First-principles data

At the r2SCAN+rVV10 level, Cs$_2$HfS$_3$ (Cmcm, #63) (temperature: 100) shows a lattice thermal conductivity along the most conductive direction at 100 K (BTE, r2SCAN) of 2.74 W/(m K), a direction-averaged phonon thermal conductivity of the isotopically pure crystal at 100 K from the Boltzmann transport equation with r2SCAN of 1.87 W/(m K), a four-phonon scattering fraction for heat-carrying modes at 100 K from the Boltzmann transport equation with r2SCAN of 8.3 %, a cutoff MFP giving half of the total lattice thermal conductivity at 100 K by the BTE with the r2SCAN meta-GGA of 21.5 nm, a lattice contribution to the thermal conductivity along a at 100 K (Boltzmann transport, r2SCAN functional) of 1.28 W/(m K) and a lattice contribution to the thermal conductivity along b at 100 K (Boltzmann transport, r2SCAN meta-GGA) of 1.52 W/(m K).

According to DFT (r2SCAN), Na$_2$Zn$_2$O$_3$ (P4$_3$2$_1$2, #96) (temperature: 100) has a lattice thermal conductivity along the most conductive direction at 100 K (BTE, r2SCAN) of 14.43 W/(m K), a direction-averaged phonon thermal conductivity of the isotopically pure crystal at 100 K from the Boltzmann transport equation with r2SCAN of 14.53 W/(m K), a four-phonon scattering fraction for heat-carrying modes at 100 K from the Boltzmann transport equation with r2SCAN of 3.0 %, a cutoff MFP giving half of the total lattice thermal conductivity at 100 K by the BTE with the r2SCAN meta-GGA of 184.8 nm, a lattice contribution to the thermal conductivity along a at 100 K (Boltzmann transport, r2SCAN functional) of 14.43 W/(m K) and a lattice contribution to the thermal conductivity along b at 100 K (Boltzmann transport, r2SCAN meta-GGA) of 14.43 W/(m K).